First-principles data

the isolated neutral B–Mn diatomic system (lowest electronic state found, classical scattering, repulsive part of the potential, Mn projectile on a stationary B target, lab-frame energy) was studied in scalar-relativistic r2SCAN (remark: not checked against measurements), where its cross-section for nuclear stopping at an energy of 608 eV equals 294 eV Å², its cross-section for nuclear stopping at an energy of 1825 eV equals 498 eV Å², its cross-section for nuclear stopping at an energy of 6082 eV equals 716 eV Å² and its cross-section for nuclear stopping at an energy of 18246 eV equals 858 eV Å².

the isolated neutral Cr–Ge diatomic system (lowest electronic state found, classical scattering, repulsive part of the potential, Ge projectile on a stationary Cr target, lab-frame energy) was studied in scalar-relativistic r2SCAN (remark: not checked against measurements), where its cross-section for nuclear stopping at an energy of 240 eV equals 427 eV Å², its cross-section for nuclear stopping at an energy of 719 eV equals 781 eV Å², its cross-section for nuclear stopping at an energy of 2397 eV equals 1320 eV Å² and its cross-section for nuclear stopping at an energy of 7191 eV equals 2030 eV Å².

an isolated pair of neutral Y and Hg atoms (lowest electronic state found, classical scattering by the repulsive part of the potential, Y striking Hg at rest, by laboratory energy) was studied in scalar-relativistic r2SCAN (remark: not checked against measurements), where its cross-section for nuclear stopping at an energy of 144 eV equals 333 eV Å², its cross-section for nuclear stopping at an energy of 433 eV equals 641 eV Å², its cross-section for nuclear stopping at an energy of 1443 eV equals 1230 eV Å² and its cross-section for nuclear stopping at an energy of 4330 eV equals 2040 eV Å².

the isolated neutral Y–Zr diatomic system (lowest electronic state found, classical scattering, repulsive part of the potential, Y projectile on a stationary Zr target, lab-frame energy) was studied in scalar-relativistic r2SCAN (remark: not checked against measurements), where its cross-section for nuclear stopping at an energy of 197 eV equals 482 eV Å², its cross-section for nuclear stopping at an energy of 592 eV equals 918 eV Å², its cross-section for nuclear stopping at an energy of 1975 eV equals 1640 eV Å² and its cross-section for nuclear stopping at an energy of 5924 eV equals 2540 eV Å².

the isolated neutral H–O diatomic system (lowest electronic state found, classical scattering, repulsive part of the potential, O projectile on a stationary H target, lab-frame energy) was studied in scalar-relativistic r2SCAN (remark: not checked against measurements), where its cross-section for nuclear stopping at an energy of 1687 eV equals 70.2 eV Å², its cross-section for nuclear stopping at an energy of 5062 eV equals 85.2 eV Å² and its cross-section for nuclear stopping at an energy of 16872 eV equals 71.7 eV Å².

Within scalar-relativistic r2SCAN, the isolated neutral Fe–Xe diatomic system (lowest electronic state found, classical scattering, repulsive part of the potential, Xe projectile on a stationary Fe target, lab-frame energy) (remark: not checked against measurements) is found to have a cross-section for nuclear stopping at an energy of 335 eV of 632 eV Å², a cross-section for nuclear stopping at an energy of 1005 eV of 1180 eV Å², a cross-section for nuclear stopping at an energy of 3351 eV of 2130 eV Å² and a cross-section for nuclear stopping at an energy of 10053 eV of 3360 eV Å².

the isolated neutral Cr–Sn diatomic system (lowest electronic state found, classical scattering, repulsive part of the potential, Cr projectile on a stationary Sn target, lab-frame energy) was studied in scalar-relativistic r2SCAN (remark: not checked against measurements), where its cross-section for nuclear stopping at an energy of 144 eV equals 277 eV Å², its cross-section for nuclear stopping at an energy of 431 eV equals 505 eV Å², its cross-section for nuclear stopping at an energy of 1438 eV equals 878 eV Å² and its cross-section for nuclear stopping at an energy of 4314 eV equals 1390 eV Å².

the isolated neutral C–S diatomic system (lowest electronic state found, classical scattering, repulsive part of the potential, C projectile on a stationary S target, lab-frame energy) was studied in scalar-relativistic r2SCAN (remark: not checked against measurements), where its cross-section for nuclear stopping at an energy of 137 eV equals 107 eV Å², its cross-section for nuclear stopping at an energy of 412 eV equals 164 eV Å² and its cross-section for nuclear stopping at an energy of 1375 eV equals 222 eV Å².

Within scalar-relativistic r2SCAN, an isolated pair of neutral O and Sr atoms (lowest electronic state found, classical scattering by the repulsive part of the potential, O striking Sr at rest, by laboratory energy) (remark: not checked against measurements) is found to have a cross-section for nuclear stopping at an energy of 118 eV of 80.7 eV Å², a cross-section for nuclear stopping at an energy of 355 eV of 148 eV Å², a cross-section for nuclear stopping at an energy of 1183 eV of 238 eV Å² and a cross-section for nuclear stopping at an energy of 3548 eV of 316 eV Å².

the isolated neutral Xe–Ir diatomic system (lowest electronic state found, classical scattering, repulsive part of the potential, Ir projectile on a stationary Xe target, lab-frame energy) was studied in scalar-relativistic r2SCAN (remark: not checked against measurements), where its cross-section for nuclear stopping at an energy of 246 eV equals 686 eV Å², its cross-section for nuclear stopping at an energy of 739 eV equals 1370 eV Å², its cross-section for nuclear stopping at an energy of 2464 eV equals 2650 eV Å² and its cross-section for nuclear stopping at an energy of 7392 eV equals 4470 eV Å².

the isolated neutral B–Ti diatomic system (lowest electronic state found, classical scattering, repulsive part of the potential, Ti projectile on a stationary B target, lab-frame energy) was studied in scalar-relativistic r2SCAN (remark: not checked against measurements), where its cross-section for nuclear stopping at an energy of 543 eV equals 300 eV Å², its cross-section for nuclear stopping at an energy of 1628 eV equals 498 eV Å², its cross-section for nuclear stopping at an energy of 5428 eV equals 683 eV Å² and its cross-section for nuclear stopping at an energy of 16284 eV equals 797 eV Å².

the isolated neutral Ti–Sb diatomic system (lowest electronic state found, classical scattering, repulsive part of the potential, Ti projectile on a stationary Sb target, lab-frame energy) was studied in scalar-relativistic r2SCAN (remark: not checked against measurements), where its cross-section for nuclear stopping at an energy of 139 eV equals 264 eV Å², its cross-section for nuclear stopping at an energy of 418 eV equals 478 eV Å², its cross-section for nuclear stopping at an energy of 1393 eV equals 818 eV Å² and its cross-section for nuclear stopping at an energy of 4179 eV equals 1260 eV Å².

Within scalar-relativistic r2SCAN, the isolated neutral Tc–Cs diatomic system (lowest electronic state found, classical scattering, repulsive part of the potential, Tc projectile on a stationary Cs target, lab-frame energy) (remark: not checked against measurements) is found to have a cross-section for nuclear stopping at an energy of 174 eV of 468 eV Å², a cross-section for nuclear stopping at an energy of 521 eV of 904 eV Å², a cross-section for nuclear stopping at an energy of 1737 eV of 1670 eV Å² and a cross-section for nuclear stopping at an energy of 5210 eV of 2710 eV Å².

an isolated pair of neutral H and Kr atoms (lowest electronic state found, classical scattering by the repulsive part of the potential, Kr striking H at rest, by laboratory energy) was studied in scalar-relativistic r2SCAN (remark: not checked against measurements), where its cross-section for nuclear stopping at an energy of 8413 eV equals 201 eV Å², its cross-section for nuclear stopping at an energy of 25240 eV equals 257 eV Å², its cross-section for nuclear stopping at an energy of 84133 eV equals 289 eV Å² and its cross-section for nuclear stopping at an energy of 252399 eV equals 275 eV Å².

a pair of neutral Sb atoms in vacuum (lowest electronic state found, classical scattering by the repulsive part of the potential, Sb striking Sb at rest, by laboratory energy) was studied in scalar-relativistic r2SCAN (remark: not checked against measurements), where its cross-section for nuclear stopping at an energy of 200 eV equals 567 eV Å², its cross-section for nuclear stopping at an energy of 600 eV equals 1110 eV Å², its cross-section for nuclear stopping at an energy of 2000 eV equals 2100 eV Å² and its cross-section for nuclear stopping at an energy of 6000 eV equals 3380 eV Å².

Within scalar-relativistic r2SCAN, the isolated neutral V–Au diatomic system (lowest electronic state found, classical scattering, repulsive part of the potential, V projectile on a stationary Au target, lab-frame energy) (remark: not checked against measurements) is found to have a cross-section for nuclear stopping at an energy of 126 eV of 178 eV Å², a cross-section for nuclear stopping at an energy of 378 eV of 342 eV Å², a cross-section for nuclear stopping at an energy of 1259 eV of 648 eV Å² and a cross-section for nuclear stopping at an energy of 3776 eV of 1060 eV Å².